cubic MnNi2 (space group Fd-3m)
functional: OFR2
remark: not the ground state
density of states within about 0.2 eV of the Fermi level: 0.881 states/eV per atom
spin polarisation near the Fermi level: -58.39 %
largest spin moment on one atom: 3.771 μB

SnPtGe (space group F-43m)
functional: AM05
density of states within about 0.2 eV of the Fermi level: 0.382 states/eV per atom
mean Fermi velocity: 8.228 10⁵ m/s
shear modulus (Hill average): 17.67 GPa
Young's modulus (Hill average): 50.46 GPa
elastic constant C11: 151.1 GPa
elastic constant C12: 99.32 GPa

hexagonal SrZn2 (space group P6/mmm)
functional: BEEF-vdW
density of states within about 0.2 eV of the Fermi level: 0.739 states/eV per atom
mean Fermi velocity: 5.711 10⁵ m/s
Drude plasma energy (mean over directions): 5.712 eV
Drude plasma energy (in the basal plane): 5.983 eV
Drude plasma energy (along c): 5.126 eV
resistivity times mean free path, ρλ (mean over directions): 11.06 10⁻¹⁶ Ω m²

tetragonal SrCu2GeSi (space group I4mm)
functional: r2SCAN+D3(BJ)
density of states within about 0.2 eV of the Fermi level: 0.306 states/eV per atom

tetragonal HfZr4Cu (space group P4/mmm), in the unit cell of HfZr4Ag
functional: DFT (PBEsol)
density of states within about 0.2 eV of the Fermi level: 1.141 states/eV per atom

Nb2CSb (space group P63/mmc), on the lattice of Hf2CSb
functional: HSE06 hybrid DFT
density of states within about 0.2 eV of the Fermi level: 0.560 states/eV per atom

Mg2LaZn4 (space group I4/mmm)
functional: WC
density of states within about 0.2 eV of the Fermi level: 0.458 states/eV per atom

tetragonal CaFe2Al3 (space group P4/mmm), sheared by +1.12% between the [110] and [001] axes
functional: DFT (PBEsol)
remark: doubtful: it relaxed to a cell whose proportions differ from the given one's by over 8%
density of states within about 0.2 eV of the Fermi level: 0.905 states/eV per atom
spin polarisation near the Fermi level: -55.74 %
largest spin moment on one atom: 0.580 μB
energy relative to the unstrained cell: 0.501 meV/atom
shear stress: 0.968 GPa